DFT results

Cs₄Au₂PBi (Amm2, #38) by r2SCAN meta-GGA → theoretical direct gap Eg,dir 1.321 eV
strontium pyrotantalate (Sr₂Ta₂O₇) (Cmcm, #63) by r²SCAN0 → theoretical direct gap Eg,dir 5.449 eV [experiment: band gap 4.6 eV (powder)]
Ag₂HgPbS₂Te₂ (C2, #5) by HSE06 hybrid DFT (remark: doubtful) → theoretical direct gap Eg,dir 0.203 eV
Pb₂SnTi₃O₉ (P4/mmm, #123), at 4 gigapascals by HSE06 hybrid DFT → theoretical direct gap Eg,dir 2.320 eV
W₂MoS₆, two-dimensional (2D) nanosheet by DFT-LDA → theoretical direct gap Eg,dir 1.641 eV
BaSrAu₂S₂F₂ (P4mm, #99) by HSE06 hybrid DFT → theoretical direct gap Eg,dir 1.395 eV
Cd3HgSSe3 (Pm) by r2SCAN meta-GGA → theoretical direct gap Eg,dir 0.655 eV
InF3 (R-3c), on the lattice of IrF3 by GW (G₀W₀@PBEsol) → theoretical direct gap Eg,dir 7.728 eV